Calculated properties

- AuFe4V (F-43m): DFT (PBEsol) (remark: doubtful) average DOS within approximately ±0.4 eV of the Fermi level 0.756 states/eV per atom, spin polarization around the Fermi energy -12.54 %, largest on-site spin moment 1.862 Bohr magnetons
- MgSeO4 (Pnma), Br_O (site 3 of 3), 1 of 32 replaced: r2SCAN meta-GGA (remark: doubtful) theoretical maximum gap around the Fermi energy 1.174 eV
- monoclinic NbAlO4, Mn_Nb, 1 of 6 replaced: DFT (PBEsol) (remark: doubtful: the cell isn't fully relaxed) theoretical maximum gap around the Fermi energy 0.812 eV, theoretical electronic gap between occupied and empty levels 0.397 eV
- Al3Pu (Pm-3m), neutral Vac_Al, calculated in a cell of 32 atoms: DFT (PBEsol) (remark: not the ground state) average nearest-neighbor outward relaxation at the defect site 0.003 angstrom, max. displacement of host atoms 0.150 angstrom